Calculated properties

| Compound | Symmetry | Case | expt. | Method | Remark | Highest-frequency Γ mode without LO–TO splitting [cm-1] |
|---|---|---|---|---|---|---|
| Fe3Sn | Fm-3m | - | - | DFT-r2SCAN | without LO-TO splitting | 254 |
| Zn2SSe | Pmn2_1 | biaxially strained by -0.8% in the (010) plane | - | DFT-PBEsol | without LO-TO splitting | 326 |
| Pb3Hf2TiO9 | Pm | - | - | MACE-MPA-0+D3(BJ) (machine-learned potential) | without LO-TO splitting | 759 |
| In2Ga3AlN6 | P3m1 | - | - | SevenNet-0 (machine-learned potential) | without LO-TO splitting | 708 |
| RuPt | P4/mmm | - | - | WC | without LO-TO splitting | 210 |
| K4HI3 | P4/mmm | - | - | PBE+D3 | without LO-TO splitting | 472 |
| cubic rubidium zinc fluoride | - | +2.25% shear deformation between [110] and [001] | - | DFT-PBEsol | without LO-TO splitting | 382 |
| iron(III) niobate | Cmmm | - | FeNbO4 (monoclinic, P2/c): highest zone-centre phonon = 818 cm⁻¹ (Ag, highest Raman-active mode, Raman spectroscopy) | MACE-MPA-0 (machine-learned potential) | not the ground state; without LO-TO splitting | 741 |
| W3MoGeSi7 | I4mm | - | - | SevenNet-0 (machine-learned potential) | without LO-TO splitting | 336 |
| Mg3P2 | P-3m1 | -0.5% biaxial strain in the (0001) plane | - | DFT-PBEsol | without LO-TO splitting | 344 |
| Heusler VFe2Al | - | ε = -4.5% along [001], all other strain components zero | - | DFT-PBEsol | without LO-TO splitting | 436 |
| Ba2Hf2N3H3 | P-4m2 | - | - | PET-MAD-S 1.6 (machine-learned potential) | without LO-TO splitting | 1148 |
| GeSi3O8 | C2 | at 12 GPa | - | DFT-PBEsol | without LO-TO splitting | 1106 |
| HfZr2GeSe8 | Pmm2 | - | - | MACE-MPA-0 (machine-learned potential) | without LO-TO splitting | 260 |
| Ba2AgSb | Fm-3m | biaxially strained by -1% in the (110) plane | - | DFT-PBE | without LO-TO splitting | 93 |
| FeCoNi6 | P4/mmm | - | - | PET-OMat-S (machine-learned potential) | without LO-TO splitting | 275 |